Computed values

rev-vdW-DF2 predicts that the formation of 2 NH2* from N2H4* on Rh(211) at a precoverage of 9.4 NH nm⁻² (1.07 nm² surface supercell) (remark: this method missed its lab check on clean surfaces' barriers; the barrier may be too high, as the path starts above the reactants' lowest state; the layer rearranges into a higher form than its reference, and a lower one may exist) has an activation barrier from the adsorbed reactant of 0.86 eV, a reverse activation barrier from the separately adsorbed products of 2.26 eV and an energy of the transition state less that on the clean surface, both relative to the gas of 1.56 eV.